First-principles data

At the r2SCAN level, Zn₂MgBa (Pnma, No. 62) shows a modulus of the magnesium nuclear quadrupole coupling e²Qq/h of 5.92 MHz, a highest ν_NQR(Mg) of 1.70 MHz, a main component V_zz of the EFG tensor at Zn of -2.69 ×10²¹ V/m², a quadrupole asymmetry parameter for zinc of 0.23, a modulus of the zinc nuclear quadrupole coupling e²Qq/h of 7.93 MHz and a highest ν_NQR(Zn) of 2.36 MHz.